First-principles data

According to r2SCAN on r2SCAN+rVV10 geometries, a B atom (in B2H5; bonded to 3 H and B, and to O of the surface) of the adsorbed product of the step O-H* + B2H6 → O-B2H5* + H2 on (101) surface of α-cristobalite SiO$_{2}$ with a single-silanol density of 4.9 nm⁻² (adsorbate coverage of 0.61 per nm²) (remark: the product may have lower forms) has a ground-state QTAIM charge of B of 2.04 e, a final-state Bader charge of B, including the core-hole charge of 0.71 e and an increase in the adsorbate's Bader electron population with the core hole (an overestimate of the charge transfer) of 0.42.
According to DFT-r2SCAN, B replacing Si complexed with P replacing Si (B$_{\mathrm{Si}}$–P$_{\mathrm{Si}}$) in 4H-silicon carbide (4H polytype, charge 0, on the Si site with 4 C at 1.89 to 1.90 Å and the Si site with 4 C at 1.88 to 1.89 Å, atom: B with 4 C at 1.74 to 1.84 Å, part of the defect) has a B Bader charge q (ground state) of 1.70 e.
According to DFT-r2SCAN, interstitial boron at a coherent (111) twin boundary in ruthenium (No. 225) has a net atomic charge of B from Bader analysis, lowest-energy site in the fault of -0.10 e, a nearest-neighbour distance of B at the lowest-energy site in the fault of 2.003 angstrom, a Bader charge of B far from the fault of -0.12 e, a nearest-neighbor distance of B far from the fault of 2.045 angstrom and a relaxation volume Ω$_{rel}$ in the bulk-like region distant from the fault of 8.2 Å3.
According to r2SCAN on r2SCAN+rVV10 geometries, a B atom (in BCl2; bonded to 2 Cl, and to O of the surface) of reacted BCl3 (split into BCl2HO (with OH from the slab, with no bond to the surface) and Cl (on Si)) on Si(100)-(2×1) with every dimer capped by one OH and one H, the OH groups aligned on one side of the row (adsorbate coverage of 0.85 per nm²) (remark: other products may be lower) has a ground-state QTAIM charge of B of 2.18 e, a final-state Bader charge of B, including the core-hole charge of 1.20 e and an increase in the adsorbate's Bader electron population with the core hole (an overestimate of the charge transfer) of 0.49.
According to DFT-r2SCAN, a vacancy on the N sublattice (V$_{\mathrm{N}}$) in c-boron nitride (charge state +3) has a B Bader charge averaged over 4 atoms located 1.9 Å from the center of the defect of 2.19 e and a N Bader charge averaged over 12 atoms located 2.5 Å from the center of the defect of -2.19 e.
According to r2SCAN on r2SCAN+rVV10 geometries, a B atom (in BCl2; bonded to 2 Cl, and to Ge of the surface) of reacted BCl3 (split into BCl2 (on Ge) and Cl (on Ge)) on clean Ge(100)-p(2×2) with buckled dimers (adsorbate coverage of 0.78 per nm²) (remark: other products may be lower) has a ground-state QTAIM charge of B of 1.29 e.